{"compound": "amorphous SiO₂ film surface with an areal OH density of 4.1/nm²", "system": "MoO2Cl2 adsorbed on a full inhibitor layer of ethanol (bound by EtOH + OH* → C2H5O* + H2O; 3.4 per nm²), 1.45 nm² surface unit cell", "method": "optB88-vdW//r²SCAN+rVV10", "remark": "not checked against measurements; one patch of a glass that a learned potential made; the slab has a lower form", "energy of molecular adsorption, with negative values meaning bound [eV]": -0.72}
{"compound": "amorphous HfO2 with 6.7 OH per nm²", "system": "H2O adsorbed on a full inhibitor layer of trimethoxy(propyl)silane (bound by Si(nPr)(OMe)3 + H* → SiC5H13O2* + CH4O; 2.5 per nm²), 1.19 nm² cell", "method": "optB88-vdW//r²SCAN+rVV10", "remark": "r2SCAN+rVV10 missed its lab check on layers' densities and losses; one patch of a glass that a learned potential made", "energy of molecular adsorption, with negative values meaning bound [eV]": -0.63}
{"compound": "amorphous Al₂O₃ film surface with an areal OH density of 7.2/nm²", "system": "MoO2Cl2 adsorbed on a full inhibitor layer of aniline (bound by aniline + OH* → C6H6N* + H2O; 4.5 per nm²), less one molecule per cell,, 1.11 nm² surface unit cell", "method": "rev-vdW-DF2//r²SCAN+rVV10", "remark": "not checked against measurements; one patch of a glass that a learned potential made; the slab has a lower form", "energy of molecular adsorption, with negative values meaning bound [eV]": -0.40}
{"compound": "bare TiN(100)", "system": "RuO4 adsorbed, 1.16 nm² cell", "method": "rev-vdW-DF2//r²SCAN+rVV10", "remark": "not checked against measurements; the adsorbed molecule has a nearly broken bond", "energy of molecular adsorption, with negative values meaning bound [eV]": -7.29}
{"compound": "clean Mo(110) surface", "system": "tricarbonyl(trimethylenemethane)ruthenium adsorbed on a full inhibitor layer of 3-hexyne (bound by hexyne → C6H9* + ½ H2; 3.3 per nm²), 1.54 nm² surface unit cell", "method": "rev-vdW-DF2//r²SCAN+rVV10", "remark": "not checked against measurements", "energy of molecular adsorption, with negative values meaning bound [eV]": -0.43}
{"compound": "β-Si₃N₄(0001) surface with OH and NH densities of 6.0 and 6.0 nm⁻², respectively", "system": "(1,3-cyclohexadiene)(p-cymene)ruthenium adsorbed, 1.50 nm² surface unit cell", "method": "optB88-vdW//r²SCAN+rVV10", "remark": "not checked against measurements; the slab has a lower form", "energy of molecular adsorption, with negative values meaning bound [eV]": -1.04}
{"compound": "bare W(110)", "system": "tetrakis(dimethylamido)zirconium adsorbed, 1.13 nm² cell", "method": "RPBE//r²SCAN+rVV10", "remark": "not checked against measurements", "energy of molecular adsorption, with negative values meaning bound [eV]": -0.32}
{"compound": "clean Cu(111) surface", "system": "RuO4 adsorbed on a full inhibitor layer of 3-hexyne (bound by hexyne → C6H9* + ½ H2; 2.7 per nm²), 1.48 nm² surface unit cell", "method": "rev-vdW-DF2//r²SCAN+rVV10", "remark": "not checked against measurements; the inhibitors move aside, over an unknown barrier", "energy of molecular adsorption, with negative values meaning bound [eV]": -2.53}
{"compound": "clean Ru(0001) surface", "system": "triethylaluminium adsorbed, 1.01 nm² surface unit cell", "method": "RPBE//r²SCAN+rVV10", "remark": "not checked against measurements", "energy of molecular adsorption, with negative values meaning bound [eV]": -0.39}
{"compound": "hydroxylated m-ZrO₂(1̄11) surface (4.5 bridging OH/nm²)", "system": "H2O adsorbed on a full inhibitor layer of butanal (bound by butanal + H* → C4H9O*; 3.0 per nm²), 1.33 nm² surface unit cell", "method": "r²SCAN+rVV10", "remark": "this method missed its lab check on layers' densities and losses", "energy of molecular adsorption, with negative values meaning bound [eV]": -1.32}
{"compound": "Si(100)-(2×1), with one H on each dimer atom", "system": "SiH3(NSi2H6) adsorbed, 1.18 nm² cell", "method": "ωB97M-V//r²SCAN+rVV10", "remark": "not checked against measurements", "energy of molecular adsorption, with negative values meaning bound [eV]": -0.58}
{"compound": "clean Co(0001) surface", "system": "tricarbonyl(trimethylenemethane)ruthenium adsorbed on a full inhibitor layer of (dimethylamino)trimethylsilane (bound by SiMe3(NMe2) → SiC5H14N* + ½ H2; 2.0 per nm²), 1.47 nm² surface unit cell", "method": "rev-vdW-DF2//r²SCAN+rVV10", "remark": "not checked against measurements; it binds more strongly between the inhibitors", "energy of molecular adsorption, with negative values meaning bound [eV]": -0.57}